cristobalite-type boron arsenate, +2.4% biaxial strain in the (110) plane by r2SCAN meta-GGA (remark: without LO-TO splitting) → maximum zone-center phonon frequency (no LO-TO splitting) 981 cm-1
hydrogen bromide phase III [Cmc21], at 1 GPa by rVV10 (remark: without LO-TO splitting) → maximum zone-center phonon frequency (no LO-TO splitting) 2149 cm-1
ZnZrIrNi [F-43m] by r2SCAN meta-GGA (remark: without LO-TO splitting) → maximum zone-center phonon frequency (no LO-TO splitting) 218 cm-1
NbRu5Al4 [P4/mmm] by PET-OMat-S (machine-learned potential) (remark: without LO-TO splitting) → maximum zone-center phonon frequency (no LO-TO splitting) 337 cm-1
ScAl3Si2O10 [Pnn2] by DFT (PBEsol) (remark: without LO-TO splitting) → maximum zone-center phonon frequency (no LO-TO splitting) 1036 cm-1
BaMgOS [P63mc] by r2SCAN meta-GGA (remark: without LO-TO splitting) → maximum zone-center phonon frequency (no LO-TO splitting) 648 cm-1
Y2InAlS6 [R3] by MACE-MPA-0+D3(BJ) (machine-learned potential) (remark: without LO-TO splitting) → maximum zone-center phonon frequency (no LO-TO splitting) 330 cm-1
L21 HfCo2Ga, -3% uniaxial strain along [111], other dimensions held by r2SCAN meta-GGA (remark: without LO-TO splitting) → maximum zone-center phonon frequency (no LO-TO splitting) 249 cm-1
HfTaCoNi [Amm2] by HSE12s (remark: without LO-TO splitting) → maximum zone-center phonon frequency (no LO-TO splitting) 242 cm-1
Hg3Cd3SeTe5 [P3m1] by r2SCAN meta-GGA (remark: without LO-TO splitting) → maximum zone-center phonon frequency (no LO-TO splitting) 178 cm-1
ZrPdSn [F-43m], +1% biaxial strain in the (111) plane by DFT (PBEsol) (remark: without LO-TO splitting) → maximum zone-center phonon frequency (no LO-TO splitting) 200 cm-1
K2SnBr4 [C2/m] by r2SCAN meta-GGA (remark: without LO-TO splitting) → maximum zone-center phonon frequency (no LO-TO splitting) 137 cm-1
LiPd2Sn [Fm-3m] by optB86b-vdW (remark: without LO-TO splitting) → maximum zone-center phonon frequency (no LO-TO splitting) 350 cm-1
TaMo3Ni2 [Fmm2] by DFT (PBEsol) (remark: without LO-TO splitting) → maximum zone-center phonon frequency (no LO-TO splitting) 348 cm-1
Ra2ScBiO6 [Fm-3m] by DFT (PBEsol) (remark: without LO-TO splitting) → maximum zone-center phonon frequency (no LO-TO splitting) 668 cm-1
Ca2Ag2SeTeF2 [P4mm] by r2SCAN meta-GGA (remark: without LO-TO splitting) → maximum zone-center phonon frequency (no LO-TO splitting) 294 cm-1
Cd3S2Se [Imm2] by Stillinger-Weber (force field) (remark: without LO-TO splitting) → maximum zone-center phonon frequency (no LO-TO splitting) 373 cm-1
In2SeS [P3m1] by BEEF-vdW (remark: without LO-TO splitting) → maximum zone-center phonon frequency (no LO-TO splitting) 258 cm-1
SrCaAu2Zn [Imm2] by DFT (PBEsol) (remark: without LO-TO splitting) → maximum zone-center phonon frequency (no LO-TO splitting) 163 cm-1
magnesium molybdate [C2/c] by PET-OMat-S (machine-learned potential) (remark: without LO-TO splitting) → maximum zone-center phonon frequency (no LO-TO splitting) 812 cm-1
Al2RuCu [Fm-3m], on the lattice of Ti2RuCu by HSE06 hybrid DFT (remark: without LO-TO splitting) → maximum zone-center phonon frequency (no LO-TO splitting) 275 cm-1
MgNi2Al [P4/mmm] by MACE-MPA-0 (machine-learned potential) (remark: without LO-TO splitting) → maximum zone-center phonon frequency (no LO-TO splitting) 301 cm-1
Ba2Au4ZnGaIn2 [C222], +2% biaxial strain in the (001) plane by MACE-MPA-0 (machine-learned potential) (remark: without LO-TO splitting) → maximum zone-center phonon frequency (no LO-TO splitting) 132 cm-1
MgZn2Ga3 [Cmmm] by r2SCAN meta-GGA (remark: without LO-TO splitting) → maximum zone-center phonon frequency (no LO-TO splitting) 248 cm-1